formula & space group & system & theory & remark & result & experimental value \\
\hline
chalcopyrite zinc silicon arsenide & - & manganese-for-zinc substitution (Mn_Zn), site fraction 1/10 & RS-DDH & - & calculated widest gap near the Fermi level 1.526 eV; calculated gap between filled and empty levels 1.526 eV; net spin moment of the cell 5 μB; largest spin moment on one atom 4.377 μB & undoped ZnSiAs2 (chalcopyrite, I-42d): band gap 1.7 eV (298 K) \\
AgCu₂I₄ & P4̄2m & neutral vacancy on the iodine sublattice (V_I), 28-site supercell & GFN1-xTB (tight binding) & - & density of states within about 0.4 eV of the Fermi level 1.431 states/eV per atom & - \\
Mg₂Sc₂Pt₃ & R3̄m & - & r2SCAN+SOC & - & density of states within about 0.4 eV of the Fermi level 0.435 states/eV per atom & - \\
Ti₆Ga₂C & P4/mmm & tantalum-for-titanium substitution (Ta_Ti) (12-fold site), site fraction 1/24 & PBEsol & - & substitution energy 0.3 eV & - \\
Sr₂Na₄Se₃S & Cm & - & BEEF-vdW & - & volume 28 Å³/atom & - \\
Pd₅Cu₂Sb(100) surface & I4/mmm & slab thickness = 4.0 Å & r2SCAN & - & mean distance to the nearest neighbour 2.563 Å; distance between the film's outermost nuclei 2.419 Å; shortest distance between two atoms 2.515 Å & - \\
Sn₃Se₄ & - & freestanding sheet & PBEsol & - & work function 5.1 eV & - \\
NiSi2 & Fm-3m & Ta substituting for Ni, 1 in 8 & TASK & - & density of states within about 0.4 eV of the Fermi level 0.296 states/eV per atom & - \\
CaWO₄ (calcium tungstate) & C2/c & hafnium-for-calcium substitution (Hf_Ca), site fraction 1/4 & r2SCAN+D3(BJ) & doubtful & substitution energy 2.0 eV & - \\
Ti₂PtNiGe₂ & P4̄m2 & silicon-for-germanium substitution (Si_Ge), site fraction 1/8 & HSE06 & - & substitution energy -0.2 eV & - \\
Sc₂PtSn(010) surface & P2₁/m & slab thickness = 6.6 Å & PBEsol & - & density of states within about 0.2 eV of the Fermi level 0.645 states/eV per atom & - \\
BaCoTe₂O₈ & C2/m & - & PET-OMat-S (machine-learned potential) & - & shear modulus (Hill average) 18.40 GPa; Young's modulus (Hill average) 46.61 GPa; Poisson's ratio (Hill average) 0.267; longitudinal speed of sound in a polycrystal 3.545 km/s; transverse speed of sound in a polycrystal 1.999 km/s; elastic Debye temperature 255.4 K & - \\
InGaAl4Sb6 & Pm & neutral In-on-Sb antisite (site 6 of 6), 48-atom cell & r2SCAN & - & calculated widest gap near the Fermi level 0.739 eV; calculated gap between filled and empty levels 0.000 eV & - \\
HfZrMoZn(110) surface & F4̄3m & slab thickness = 7.0 Å & PBEsol & - & work function 4.3 eV & - \\
BaNiGe(001) surface & Cmce & slab thickness = 3.9 Å & r2SCAN & - & calculated band gap 0.5 eV & - \\
Sc5ZrRh4 & P4/mmm & (110) surface, 6.8 Å film & r2SCAN & - & work function 3.9 eV & - \\
Sc₅Al₃N₈ & P4mm & neutral aluminum antisite on the scandium site (Al_Sc) (site 1 of 4), 32-atom host supercell, chemical potentials taken from the elemental phases & r2SCAN+D3(BJ) & - & formation energy 2.1 eV & - \\
Li₄CuBr₅ & R3m & - & HSE06 & - & calculated widest gap near the Fermi level 3.360 eV; calculated gap between filled and empty levels 3.360 eV & - \\
Ba₂MnO₄(001) surface & I4/mmm & slab thickness = 13.1 Å & HSE06 & not the ground state & largest spin moment on one atom 2.740 μB & - \\
GdAuCu₄ & F4̄3m & neutral copper antisite on the gold site (Cu_Au), 24-site supercell & HSEsol & - & density of states within about 0.4 eV of the Fermi level 0.366 states/eV per atom; spin polarisation near the Fermi level -11.50 %; net spin moment of the cell 29.22 μB; largest spin moment on one atom 7.108 μB & - \\
Ta6CrRu & I4/mmm & (100) surface, 6.7 Å film & r2SCAN+rVV10 & - & density of states within about 0.2 eV of the Fermi level 1.173 states/eV per atom & - \\
PdAuSnBi(112̄0) surface & P3m1 & slab thickness = 4.3 Å & HSE06 & - & work function 4.0 eV & - \\
Hf₆VZn₅ & Cmmm & - & PBEsol & - & lattice constant a 4.635 Å; lattice constant b 13.87 Å; lattice constant c 6.479 Å; density 11.55 g/cm³; mean distance to the nearest neighbour 2.796 Å; shortest distance between two atoms 2.776 Å & - \\
AgAl & Fd-3m & (001) surface, 6.0 Å film & PBEsol & doubtful & work function 4.4 eV & - \\
KAuCl₂(112̄0) surface & P6₃/mmc & slab thickness = 7.4 Å & WC & doubtful: it includes the strain energy of another functional's geometry & surface energy 0.1 J/m2 & - \\
RuRhAl₁₂ & Amm2 & neutral rhodium self-interstitial (Rhᵢ), 28-site supercell & BEEF-vdW & - & density of states within about 0.4 eV of the Fermi level 0.333 states/eV per atom & - \\
Ge6SiC & Cm & - & r2SCAN & - & density of states within about 0.2 eV of the Fermi level 0.064 states/eV per atom & - \\
KLiMnCl₆ & P312 & - & r2SCAN+rVV10 & - & largest spin moment on one atom 2.994 μB & - \\
RuIr₂Co & - & slab model of the (100) surface, thickness ≈ 8 Å, indexed as {110} in the underlying tetragonal cell, Ni substituted for the outermost Ru & HSE06 & - & density of states within about 0.2 eV of the Fermi level 0.433 states/eV per atom; spin polarisation near the Fermi level -39.83 %; largest spin moment on one atom 2.363 μB & - \\
Pd₄Cu₃In₂ & C2/m & neutral copper antisite on the indium site (Cu_In), 36-site supercell & r2SCAN+SOC & - & density of states within about 0.4 eV of the Fermi level 0.372 states/eV per atom & - \\
LaYGa₂(110) surface & P4/mmm & slab thickness = 20.5 Å & r2SCAN+SOC & - & density of states within about 0.2 eV of the Fermi level 0.523 states/eV per atom & - \\
Bi₂STeI₂ & - & freestanding sheet & PBEsol & doubtful & electron affinity 4.7 eV & - \\